1. InSb (space group F-43m) doped with 4.5×10²⁰ cm⁻³ Tl occupying 3.12% of the In sublattice, periodic impurities in the neutral charge state, lattice vectors from r2SCAN+rVV10 before doping: r2SCAN meta-GGA (remark: not checked against measurements) mean lattice strain Δa/a on cell relaxation 0.060 %, linear lattice dilation per unit dopant density 1.34 Å³, theoretical energy gap change attributable purely to doping-induced lattice strain -0.011 eV
2. Ni2Si [Pnma], one Cl atom captured by the Ni monovacancy, lowest-energy Ni site: PBEsol on rescaled r2SCAN geometries (remark: not checked against measurements; the small cell strains the interstitial, raising its energy; includes the vacancy's move to another kind of site) log10 of the vacancy-to-host-atom ratio at which half of the chlorine is trapped at 100 °C -31.8, log10 of the vacancy-to-host-atom ratio at which half of the chlorine is trapped at 400 °C -18.0, log10 of the vacancy-to-host-atom ratio at which half of the chlorine is trapped at 800 °C -11.6
3. reaction TiCpCl3* → TiCpCl2* + Cl* on Al-terminated γ-TiAl(110) precovered with 3.7 CH3CH(CH2)CH3 per nm², supercell area of 1.37 nm²: optB88-vdW//rev-vdW-DF2 (remark: the same calculation in rev-vdW-DF2 missed its lab check on clean surfaces' barriers; the surface itself rearranges; the barrier may be too high, as the path starts above the reactants' lowest state; the layer rearranges into a higher form than its reference, and a lower one may exist; may include a further rebuilding of the surface) activation barrier relative to the adsorbed reactant 0.76 eV
4. pristine anatase TiO2(001), etch step PF3(g) → F (on 1 Ti) + PF2 (on 1 O and 1 Ti) (PF3 breaking its P-F bond), 1.28 nm² supercell: r2SCAN+rVV10 (remark: other bonds change too; the saddle covers only a later part of the step; the surface is metastable, as it has a lower form) interatomic F-P distance in the activated complex (bond cleaved by the reaction) 1.94 Å, lower bound for the TS imaginary mode (magnitude) 82 cm^-1
5. HfO2 [Pca21], W substitutional on Hf, total magnetic moment 3 μB for q = -1 and 2 μB for q = -2: HSE06 + one-dimensional multiphonon theory (remark: one charge is never the lowest (negative U); from an extrapolated curve; such values missed their lab check badly, and real capture can be far faster) direct multiphonon electron capture cross-section at 300 K, charge state -1 7e-17 cm², direct multiphonon electron capture cross-section at 150 K, charge state -1 1.2e-17 cm², direct multiphonon electron capture cross-section at 450 K, charge state -1 1.5e-16 cm², nonradiative electron capture coefficient at 300 K, direct multiphonon emission, for a center initially in charge state -1 5.9e-10 cm³/s, local Arrhenius activation energy of the electron-capture cross-section σn at about 300 K, trap charge -1 before capture 0.06 eV
6. protonolysis reaction ScBrF2(g) + HF(g) → ScF3(g) + HBr(g): ωB97X-D3(BJ) ΔS_rxn at 298 K and 1 bar -5.5 J/(mol K), ΣZPE(products) − ΣZPE(reactants) -6.0 kJ mol⁻¹
7. 4H-SiC [P63mc], B substitutional on Si next to a B substitutional on Si, 4H polytype, charge -1, C1 symmetry, local vibrational mode: the 2nd highest of 5, mostly of atoms other than the defect's B and B, in a phonon gap: r2SCAN meta-GGA (remark: its lab check passed, but had no case like this) isotopic shift of the harmonic frequency on replacing both ¹¹B atoms of the defect with ¹⁰B 1.9 cm^-1, isotopic shift Δω in the harmonic approximation (¹³C relative to ¹²C at a site 1.66 Å from the B of the defect) -4.7 cm^-1
8. solid Cu(tmeda)(C6F12O3) (C6F12O3 has SMILES [O-]C(OC([O-])(C(F)(F)F)C(F)(F)F)(C(F)(F)F)C(F)(F)F), crystalline molecular solid of P1 symmetry, 2 formula units per primitive unit cell: rev-vdW-DF2 (remark: this method missed its lab check on differences between like compounds; this functional's sublimation energies depend on the pseudopotentials) magnitude of the static lattice energy (vibrations neglected) 146.9 kJ mol⁻¹, latent heat of sublimation at 298 K, estimated by subtracting 2RT from the static energy 142.0 kJ mol⁻¹, cohesive energy of the crystal relative to unrelaxed molecules 153.3 kJ mol⁻¹, molecular relaxation energy (gas-phase minimum minus isolated molecule at its crystal geometry) -6.4 kJ mol⁻¹